With DFT-HSE06, we obtain for K2S (space group Fm-3m) an enthalpy of formation of -1.1 eV atom⁻¹. As measured, it has a formation enthalpy of -380.7 kJ/mol (298 K). With DFT-r2SCAN, we obtain for AlMnOs2 (space group No. 225) an enthalpy of formation of -0.3 eV atom⁻¹.